DFT-PBEsol predicts that ThCr2Si2-type BaZn2P2 (remark: doubtful) has a density of states N(E) averaged over approximately EF ± 0.2 eV of 0.047 states/eV per atom.
PET-OMAD-S (machine-learned potential) predicts that the ordered CdS0.5Se0.5 (10-10) surface [P63mc, no. 186] (3.7 Å film) has a specific surface energy of 0.30 J/m2.